With DFT (PBEsol), we obtain for the point defect Sc_{Hf} in HfCrAl4 (Pmma) (with 12.5% scandium) a lattice constant a of 7.608 Å, a lattice constant b of 3.921 Å, a lattice constant c of 6.563 Å, a mean distance from the doped site to its 13 nearest neighbours of 3.071 Å and a change in volume per atom of 0.379 %.
With DFT (r2SCAN), we obtain for Pb substituting for Li (next to 1 As, 3 Li and 2 Sb) in Cs2Li4AsSb (Pmm2) (1 in 16) a lattice constant a of 4.667 Å, a lattice constant b of 7.348 Å, a lattice constant c of 7.085 Å, a mean distance from the doped site to its 6 nearest neighbours of 3.062 Å and a change in volume per atom of 2.909 %.
Calculations on B substituting for C (next to 2 Ta and 4 Ti) in TaTi3C4 (Pm-3m) (1 in 16) with DFT (r2SCAN) yield a lattice constant a of 4.375 Å, a mean distance from the doped site to its 6 nearest neighbours of 2.214 Å and a change in volume per atom of 0.647 %.
Calculations on the point defect Fe_{Pd} (site 1 of 5) in NbPd14Ag (P4/mmm) (substituted fraction x = 1/28) with DFT (r2SCAN) yield a lattice constant a of 5.601 Å, a lattice constant c of 7.699 Å, a mean distance from the doped site to its 12 nearest neighbours of 2.737 Å and a change in volume per atom of -0.433 %.
With DFT (r2SCAN), we obtain for Au substituting for Zn (site 1 of 2) in SrAg6Zn6 (C2/m) (1 in 12) a lattice constant a of 10.71 Å, a lattice constant b of 9.285 Å, a lattice constant c of 5.176 Å, a mean distance from the doped site to its 10 nearest neighbours of 2.848 Å and a change in volume per atom of 0.877 %.
With DFT (PBEsol), we obtain for ErH3O3 (P6_3/m) (remark: not the ground state) a lattice constant a of 6.202 Å, a lattice constant c of 3.479 Å, a density of 6.255 g/cm³, a mean distance to the nearest neighbour of 1.176 Å and a shortest distance between two atoms of 0.976 Å. Experimentally, it has a = 6.23, c = 3.5 Å (single crystal, X-ray diffraction) and a density of 6.15 g/cm³ (single crystal, X-ray).
Calculations on the point defect In_{Au} in BaAuZn2Ge (I4mm) (substituted fraction x = 1/5) with DFT (r2SCAN) yield a lattice constant a of 4.457 Å, a lattice constant c of 11.26 Å, a mean distance from the doped site to its 5 nearest neighbours of 2.774 Å and a change in volume per atom of 1.598 %.
Calculations on the point defect O_{C} in La3Rh2C2N3 (I4/mmm) (substituted fraction x = 1/10) with DFT (r2SCAN) yield a lattice constant a of 3.795 Å, a lattice constant c of 20.43 Å, a mean distance from the doped site to its nearest neighbour of 1.400 Å and a change in volume per atom of 1.022 %.
With DFT (r2SCAN), we obtain for wolframite-type NiMoO4 (remark: not the ground state) a lattice constant a of 4.571 Å, a lattice constant b of 5.667 Å, a lattice constant c of 4.858 Å and a β of the conventional cell of 90.89 °.
Calculations on the point defect Mo_{Fe} in L12 Ni3Fe (substituted fraction x = 1/8) with DFT (r2SCAN) yield a lattice constant a of 3.525 Å, a mean distance from the doped site to its 12 nearest neighbours of 2.512 Å and a change in volume per atom of 0.953 %.
Calculations on the point defect Ag_{Mg} in MgZn2Se2Te (Imm2) (substituted fraction x = 1/5) with hybrid DFT (HSE06) yield a lattice constant a of 4.080 Å, a lattice constant b of 12.73 Å, a lattice constant c of 6.028 Å, a mean distance from the doped site to its 4 nearest neighbours of 2.686 Å and a change in volume per atom of -0.368 %.
With hybrid DFT (HSE06), we obtain for K3H2GeNO3 (P-1) a lattice constant a of 6.408 Å, a lattice constant b of 6.728 Å and a lattice constant c of 7.222 Å.